Calculated properties

SevenNet-l3i5 (machine-learned potential) run on LaLu₃Zr₄O₁₄ (R3̄m, rhombohedral) (remark: doubtful: the cell and its end members may not have kept one structure) finished: mixing enthalpy with respect to Fd3̄m La₂Zr₂O₇ and Fd3̄m Lu₂Zr₂O₇ = 8.346 meV/atom